DFT results

Within PBEsol, Cu randomly substituted for Ta in ditantalum nitride (Ta2N) in P-3m1 (defect-to-lattice-site ratio 12.1:100, corresponding to 18% of the tantalum positions) is found to have a typical Cu–Cu nearest-neighbor distance of 2.61 angstrom, a typical distance d(Cu–N) to the closest N atom of 2.32 angstrom, a typical distance d(Cu–Ta) to the closest Ta atom of 2.64 angstrom, a typical N–N nearest-neighbor distance of 2.97 angstrom, a typical distance d(N–Ta) to the closest Ta atom of 2.10 angstrom and a typical Ta–Ta nearest-neighbor distance of 2.93 angstrom.

the reaction 2 Ni(EtCp)2(g) + 3 Al(CH3)3(g) + 5/2 H2(g) → Ni2Al3(s) + 4 cyclo[C(CHCH3)CHCHCHCH](g) + 9 CH4(g) was studied in ωB97M-V with measured sublimation enthalpies and rev-vdW-DF2's formation energy of the solid (remark: this method missed its lab check), where its enthalpy of reaction at 298 K equals -4.93 eV.

Within HISS + transition-state theory with a kT/h prefactor, a regular O atom near the interface of amorphous Al2O3 on SnO(001) (6.1 Å into the amorphous Al2O3 from interface 2, total charge +1, reaction: O-H → H on another O, sought towards the channel's middle) (remark: one path at one site in one model; not checked against measurements) is found to have a common logarithm of the forward rate coefficient in s⁻¹, with zero-point correction, at 125 °C of 10.8, a common logarithm of the forward rate coefficient in s⁻¹, with zero-point correction, at 400 °C of 11.9, a base-10 logarithm of the reverse rate constant (s⁻¹) including zero-point energy at 125 °C of 0.9 and a base-10 logarithm of the reverse rate constant (s⁻¹) including zero-point energy at 400 °C of 6.0.

Within HSE06, the vacancy-germanium pair (VO–GeSi) in α-quartz silica in P3_221 (net spin moment: 1 μB for charge +1, 0 μB for charge 0, metastable defect configuration for charge +1) (remark: one charge is never the lowest (negative U); the carrier changes its orbital on the way; such barriers missed their lab check, and real ones can be far lower) is found to have a Marcus activation energy for hole capture by the defect in charge state 0 of 0.08 eV.

the reaction HCOOH* → HCO* + OH* on Mo(110) precovered with 3.6 PF3 per nm² (1.12 nm² cell) was studied in optB88-vdW//rev-vdW-DF2 (remark: the same calculation in rev-vdW-DF2 missed its lab check on clean surfaces' barriers; any barrier to entering the layer is left out), where its transition-state energy relative to the gas-phase reactant equals -1.64 eV.

Within DD-RSH-CAM + a hydrogenic model with r2SCAN's band mass, Sr on Bi's site in rhombohedral Bi2Se3 in R-3m (remark: spin-orbit coupling matters here, and is left out; this method missed its lab check) is found to have a (0/−) acceptor level above the valence band of 0.00 eV and a (0/−) acceptor level below the conduction band of 0.75 eV.

Within r2SCAN on HSE06 geometries, the zirconium-calcium pair (ZrGa–CaGa) in β-gallium oxide in C2/m (charge +1, spin 1/2, on the Ga site with 6 O at a mean 2.00 Å and the Ga site with 6 O at a mean 2.00 Å, about C1 symmetry, nucleus: Zr with 6 O at 1.96 to 2.18 Å, part of the defect, 5.15 Å from the atom with the most spin) (remark: the isotropic part is numerically unsure by about 3 MHz; the isotropic part lacks core polarization; in a test radical the isotropic part was over 25% off the all-electron value) is found to have a ⁹¹Zr isotropic hyperfine coupling constant of 0.12 MHz.

Within ωB97X-D3(BJ), the gas-phase ligand exchange VCl4 + SiH(CH3)3 → VHCl3 + SiCl(CH3)3 is found to have a reacting V-Cl bond length in reactant 1 of 2.12 angstrom, a Mayer bond order (MBO) of the reactive V–Cl bond in the first reactant of 1.20, a net charge on the V atom in reactant 1 by Hirshfeld partitioning of 0.34 e, a r(Si-H) for the reacting bond of reactant 2 of 1.49 angstrom, a Mayer bond order (MBO) of the reactive Si–H bond in the second reactant of 0.94 and a Hirshfeld partial charge on the Si atom of the second reactant of 0.36 e.

Interstitial nitrogen (N_i) in rhombohedral lanthanum aluminate in R-3c was studied in r2SCAN with HSE06 band edges (remark: a lower state may be missing; r2SCAN misplaces the host's 4f levels; the host's gap may be too narrow), where its (3+/2+) triple donor level above the valence band equals 0.84 eV, its (3+/2+) triple donor level below the conduction band equals 4.47 eV, its (0/−) acceptor level above the valence band equals 2.65 eV and its (0/−) acceptor level below the conduction band equals 2.67 eV.

Pt(CH3)Cp adsorbed on Pt(111) was studied in rev-vdW-DF2 (remark: an adsorbate's ring lies on the surface, and has nearly left its metal), where its shortest Pt(adsorbate)–Pt(surface) bond length equals 2.52 angstrom, its d(C_ads–Pt_surf), shortest equals 2.10 angstrom, its Pt–C bond length in the adsorbate equals 2.04 angstrom and its longest C-C bond length in the adsorbate equals 1.51 angstrom.

Within HISS, a dangling bond of C3≡Si• type near the SiO2/4H-SiC(11-20) interface (0.8 Å into the 4H-SiC from interface 1, total charge +1, reaction: Si-H + H in a bond of the channel → bare Si + H2) (remark: one path at one site in one model; the bonds that change differ from those named; the H2 is bound to the site; may include a change elsewhere in the stack; the same calculation in HSE06 missed its lab check) is found to have an initial-state energy relative to the neutral DB, H2 gas and a hole at the 4H-SiC valence-band edge of -2.40 eV, a saddle-point energy vs. neutral dangling bond plus gaseous H2 plus a hole at EV of 4H-SiC of -1.14 eV and an E_final relative to the neutral dangling bond, an isolated gas-phase H2 molecule and a hole at the 4H-SiC VBM of -2.12 eV.

Ga(C6H12NO4)(H2O)2²⁺ (aq) (octahedral, singlet, ligand bound by 2 alcohol OH, 1 amine N and 1 carboxyl O, protonated at coordinated alcohol O ×2; ligand, in any protonation state: bicinate) was studied in ωB97M-V/SMD//B3LYP-D4 with no outer waters, where its HOMO level equals -10.520 eV, its E(LUMO) (may correspond to a diffuse state) equals 0.364 eV, its implicit solvation energy equals -945.6 kJ mol⁻¹ and its dipole moment about the center of mass equals 16.55 D.